Computed values

At the r2SCAN level, Sn on Cd's site in zinc-blende CdTe (F-43m) (charge +2) shows a mean QTAIM charge q(Te) of 4 atoms 2.8 Å from the centre of the defect of -0.52 e and a mean QTAIM charge q(Cd) of 11 atoms 4.7 Å from the centre of the defect of 0.59 e.
At the r2SCAN level, a V(As)-Te(As) pair in CuAu-I ordered In0.5Ga0.5As (#115) (In and Ga in alternate (001) planes (the real alloy is mostly random), charge +2, atom: Te with 2 Ga at 2.71 to 2.75 Å and 2 In at 2.83 to 2.93 Å, part of the defect) shows a ground-state q_Bader(Te) of -0.54 e.